Computed values

Within r2SCAN meta-GGA, Sr2Pd4InAs3 [P-4m2] is found to have a nearest neighbours (Pd–As) of 2.48 Å, a nearest neighbours (Pd–In) of 2.67 Å and a nearest neighbours (Sr–As) of 3.32 Å.
In₂Rh₄SrGe₄ [I-42m] was studied in HSE06 hybrid DFT, where its calculated band gap equals 0.00 eV.